DFT results

According to r2SCAN+rVV10, ordered CaTe0.75Se0.25 (#65) has a shear modulus of 29.4 GPa, a Young's modulus of 72.1 GPa, a Poisson ratio of 0.23, a density of 4.25 g/cm³, a hydrostatic bulk modulus of 44.1 GPa and a universal anisotropy index of 0.51. At the r²SCAN level, La2NiPt3Si4 (#115) shows a shear modulus of 59.3 GPa, a Young's modulus of 157 GPa, a Poisson ratio of 0.32, a density of 9.61 g/cm³, a hydrostatic bulk modulus of 147 GPa and a universal anisotropy index of 0.57.